Computed values

Calculations on Nb2W8Mo (space group C2/m) with vdW-DF3-opt2 yield a DOS near EF (about ±0.4 eV) of 0.440 states/eV per atom.
Calculations on a neutral N interstitial in C14 Laves phase Na2Ba (space group P63/mmc) (36-atom cell) with SG4 yield a DOS near EF (about ±0.4 eV) of 0.819 states/eV per atom.
Calculations on V2Mn3Ru3 (space group R3m) with r2SCAN+rVV10 (remark: doubtful) yield a DOS near EF (about ±0.4 eV) of 0.840 states/eV per atom, a spin polarization around the Fermi energy of 8.15 % and a max. atomic spin moment ms of 3.749 μB.
With DFT (PBEsol), we obtain for a neutral Ir-on-Mn antisite in NbMnRuIr (space group F-43m) (32-atom cell) a DOS near EF (about ±0.4 eV) of 0.642 states/eV per atom, a spin polarization around the Fermi energy of 18.90 %, a net spin magnetisation per cell of 31.87 μB and a max. atomic spin moment ms of 3.631 μB.
With DFT (r2SCAN), we obtain for TaNbCN (space group P3m1) a DOS near EF (about ±0.4 eV) of 0.498 states/eV per atom.
With DFT (PBEsol), we obtain for Co6AgCu (space group C2/m) a DOS near EF (about ±0.4 eV) of 1.182 states/eV per atom, a spin polarization around the Fermi energy of -72.60 % and a max. atomic spin moment ms of 1.722 μB.
With hybrid DFT (HSE06), we obtain for Hg substituting for Ga (next to 3 Pd, 2 Pt and 6 Ti) in Ti2PtPdGa2 (space group P-6m2) (6.25% Hg) a DOS near EF (about ±0.4 eV) of 0.459 states/eV per atom.
With DFT (r2SCAN), we obtain for Ca5InSi2 (space group Fmmm) a DOS near EF (about ±0.4 eV) of 0.563 states/eV per atom.
With DFT (PBEsol), we obtain for a neutral N interstitial in Zr4InTe8 (space group R-3m) (26-atom cell) a DOS near EF (about ±0.4 eV) of 0.358 states/eV per atom.
Calculations on a neutral H interstitial in NbSi (space group P213) (32-atom cell) with DFT (LDA) yield a DOS near EF (about ±0.4 eV) of 0.474 states/eV per atom.
With DFT (PBEsol), we obtain for Zr5Ti3N8 (space group P2/m) a DOS near EF (about ±0.4 eV) of 0.368 states/eV per atom.
With rev-vdW-DF2, we obtain for neutral Vac_Zn in Y8IrZn2 (space group P-1) (calculated in a cell of 33 atoms) a DOS near EF (about ±0.4 eV) of 0.965 states/eV per atom.
With DFT (r2SCAN), we obtain for Pt_Fe (next to 4 B, 6 Co, 4 Fe and 1 Ni) in Fe3Co4NiB4 (space group Amm2) (site fraction 1/9) a DOS near EF (about ±0.4 eV) of 0.581 states/eV per atom, a spin polarization around the Fermi energy of -55.73 %, a net spin magnetisation per cell of 36.41 μB and a max. atomic spin moment ms of 2.718 μB.
Calculations on Se substituting for Te in Y2TeS (space group R3m) (1 in 13) with r2SCAN+SOC (remark: doubtful: the average over energy may be far from the value at the Fermi level itself, and can even change the other way) yield a DOS near EF (about ±0.4 eV) of 0.287 states/eV per atom.
Calculations on PtPd4Ag2Au2 (space group Immm) with SCAN+rVV10 yield a DOS near EF (about ±0.4 eV) of 0.742 states/eV per atom.
Calculations on neutral B_i in La8SnSb3Te4 (space group R-3m) (calculated in a cell of 32 atoms) with DFT (LDA) yield a DOS near EF (about ±0.4 eV) of 0.379 states/eV per atom.
With DFT (r2SCAN), we obtain for Pd_Cu in YScAgCu (space group P4mm) (site fraction 1/8) a DOS near EF (about ±0.4 eV) of 0.716 states/eV per atom.
With HSEsol, we obtain for Ag2GaS3 (space group Cc) a DOS near EF (about ±0.4 eV) of 0.404 states/eV per atom.
With DFT (LDA), we obtain for Ir6Zn5Ge (space group Cmmm) a DOS near EF (about ±0.4 eV) of 0.509 states/eV per atom.
With HSEsol, we obtain for Ta4AuSiC2 (space group P-6m2) a DOS near EF (about ±0.4 eV) of 0.321 states/eV per atom.
With DFT (PBEsol), we obtain for Pt_Ag (site 1 of 2) in Pd12Ag3Ga (space group P4/mmm) (site fraction 1/6) a DOS near EF (about ±0.4 eV) of 1.074 states/eV per atom.
With DFT (LDA), we obtain for CuSnO2 (space group P4mm) a DOS near EF (about ±0.4 eV) of 0.547 states/eV per atom.
With r2SCAN+SOC, we obtain for SnPt7Al4 (space group Cm) (well-separated dopants) a DOS near EF (about ±0.4 eV) of 0.335 states/eV per atom.
Calculations on neutral Vac_Ti in HfTiCu2Ge4 (space group P4mm) (calculated in a cell of 32 atoms) with DFT (r2SCAN) yield a DOS near EF (about ±0.4 eV) of 0.392 states/eV per atom.
Calculations on a neutral O interstitial in Ti2Pt (space group I4/mmm) (27-atom cell) with SOGGA yield a DOS near EF (about ±0.4 eV) of 0.732 states/eV per atom.
Calculations on Ru4GeSi3 (space group P4/mmm) with DFT (r2SCAN) yield a DOS near EF (about ±0.4 eV) of 0.141 states/eV per atom.
Calculations on Cd_In in Zr6PdIn (space group Pm-3) (site fraction 1/4) with r2SCAN-L yield a DOS near EF (about ±0.4 eV) of 1.108 states/eV per atom.
Calculations on P_S (next to 1 Cr and 2 Sb) in Sb2CrS6 (space group P-1) (site fraction 1/24) with r2SCAN+rVV10 yield a DOS near EF (about ±0.4 eV) of 0.258 states/eV per atom, a net spin magnetisation per cell of 9.933 μB and a max. atomic spin moment ms of 2.922 μB.
With hybrid DFT (HSE06), we obtain for Fe_V (6-fold site) in V7Ni6 (space group R-3m) (site fraction 1/28) a DOS near EF (about ±0.4 eV) of 0.771 states/eV per atom.
Calculations on neutral Mo_Nb in NbMo4Pt2Cu (space group P-4m2) (calculated in a cell of 32 atoms) with hybrid DFT (HSE06) yield a DOS near EF (about ±0.4 eV) of 0.547 states/eV per atom.
With HISS, we obtain for V substituting for Ta in Ta3Sn (space group Pm-3n) (1 in 24) a DOS near EF (about ±0.4 eV) of 0.713 states/eV per atom.
Calculations on Hf4TaSe10 (space group C2/m) with vdW-DF yield a DOS near EF (about ±0.4 eV) of 0.284 states/eV per atom.